[transition-state theory on rev-vdW-DF2//r2SCAN+rVV10] a-SiO2 (4.1 OH/nm²), MoO2Cl2 adsorbed on a full inhibitor layer of butanoic acid (bound by nPrCOOH + OH* → C4H7O2* + H2O; 3.4 per nm²), in-plane cell area 1.45 nm² (remark: not checked against measurements; one patch of a glass that a learned potential made; the slab has a lower form; with estimated vibrations): log10 of the molecular desorption rate constant in s⁻¹ at 250 °C = 12.1
[transition-state theory on optB88-vdW//r2SCAN+rVV10] clean (0001) facet of Ru, tricarbonyl(1,3-cyclohexadiene)ruthenium adsorbed on a full inhibitor layer of acetic acid (bound by AcOH → C2H3O2* + ½ H2; 7.6 per nm²), in-plane cell area 1.57 nm² (remark: not checked against measurements; with estimated vibrations): log10 of the molecular desorption rate constant in s⁻¹ at 150 °C = 12.3